We ran r2SCAN meta-GGA on Gd<sub>5</sub>Ga<sub>3</sub> (P4/ncc) and found that its formation energy is -0.55 eV per atom.

We ran r2SCAN meta-GGA on ScHfRu<sub>2</sub> (Fm-3m) and found that its unscreened plasma energy of free electrons is 6.12 eV, its lowest plasmon is 11.79 eV, its sunlight absorbed by an opaque piece is 46 %, its daylight through a 10 nm film is 26 % and its mean interband ε2 from 800 to 2500 nm is 13.

When SrIn<sub>2</sub>Se<sub>4</sub> (I422) is calculated with r2SCAN+rVV10, the formation energy is -1.16 eV per atom.

We ran r2SCAN meta-GGA on Y<sub>2</sub>Sc<sub>2</sub>Sn<sub>2</sub>N (I4/mmm) and found that its permittivity at 633 nm (ε1) is 5.2 and its permittivity at 633 nm (ε2) is 16.

When K<sub>2</sub>Mn(OH)<sub>6</sub> (R-3) is calculated with r2SCAN+U shifted to the HSE06 gap, the refractive index at 589 nm (across c) is 1.77 and the refractive index at 589 nm (along c) is 1.81.

We ran r2SCAN+U on Rb<sub>2</sub>Cu<sub>3</sub>PuF<sub>12</sub> (P-1) and found that its field gradient Vzz (Rb) is -0.37 ×10²¹ V/m², its field gradient's asymmetry (Rb) is 0.52, its quadrupole coupling size (Rb) is 1.20 MHz and its highest NQR line (Rb) is 0.625 MHz.

We ran r2SCAN meta-GGA on Co<sub>4</sub>ZnGe<sub>6</sub> (I-42m) and found that its mean interband ε2 from 800 to 2500 nm is 21.

We ran r2SCAN meta-GGA on Ni2RuIr2 (Immm) and found that its formation energy is 0.03 eV per atom.

We ran r2SCAN meta-GGA on CeZn<sub>11</sub> (I4<sub>1</sub>/amd) and found that its interband ε2 (3 eV) is 20 and its interband ε2 (5 eV) is 5.0.

We ran r2SCAN meta-GGA on UGa<sub>2</sub> (P6/mmm) and found that its unscreened plasma energy of free electrons is 2.17 eV, its lowest plasmon is 14.09 eV, its sunlight absorbed by an opaque piece is 48 %, its daylight through a 10 nm film is 22 % and its mean interband ε2 from 800 to 2500 nm is 27.

When TiTa (P21/m) is calculated with r2SCAN meta-GGA, the states at the Fermi level is 1.09 per eV per atom.

When Nd3AlC (Pm-3m) is calculated with r2SCAN meta-GGA, the volume is 26.6 Å³ per atom.

We ran r2SCAN+U on CrCeBa2O6 (I4/mmm) and found that its mean Bader charge (Ba) is 1.58 e, its mean Bader charge (Ce) is 2.29 e, its mean Bader charge (Cr) is 2.10 e and its mean Bader charge (O) is -1.26 e.

We ran r2SCAN meta-GGA on FeRu<sub>5</sub>Ga<sub>4</sub> (P4/mmm) and found that its electrons per atom (filled shells, Ga 4p) is 2.0 and its band centre from the Fermi level (filled shells, Ga 4p) is -4.02 eV.

We ran r2SCAN meta-GGA on Mg<sub>3</sub>Pd (Cmcm) and found that its reflectance (450 nm) is 80 %, its reflectance (550 nm) is 84 %, its reflectance (633 nm) is 82 % and its reflectance (650 nm) is 82 %.

When ScV2Ni9 (P4/mmm) is calculated with r2SCAN meta-GGA, the net magnetic moment is 0.00 μB per atom.

We ran r2SCAN meta-GGA on Sr<sub>2</sub>Ir<sub>4</sub>SnAs<sub>3</sub> (P-4m2) and found that its interband ε2 (3 eV) is 9.1 and its interband ε2 (5 eV) is 6.5.

We ran r2SCAN meta-GGA on Ca2Ir4GeAs3 (P-4m2) and found that its interband ε2 (3 eV) is 9.3 and its interband ε2 (5 eV) is 6.5.

When Au<sub>3</sub>Al (C2/m) is calculated with r2SCAN meta-GGA, the states at Fermi level with spin-orbit coupling is 0.25 per eV per atom.

When BaSnS<sub>3</sub> (C2/c) is calculated with HSE06 hybrid DFT, the calculated band gap is 1.72 eV.

We ran r2SCAN meta-GGA on RbAgH<sub>2</sub> (I-42d) and found that its hole mass (in the ab plane) is 1.4 m_e and its hole mass (along c) is 0.37 m_e.

When Bi2AlSc6 (P-62m) is calculated with r2SCAN meta-GGA, the formation energy is -0.55 eV per atom.

We ran r2SCAN meta-GGA on ordered Nb<sub>2</sub>W<sub>2.5</sub>Mo<sub>0.5</sub> (P4/mmm) and found that its nearest neighbours (W–Mo) is 2.75 Å and its nearest neighbours (Nb–W) is 2.78 Å.

When BaLaAuTeSe<sub>2</sub> (Cmcm) is calculated with HSE06 hybrid DFT, the calculated band gap is 1.76 eV.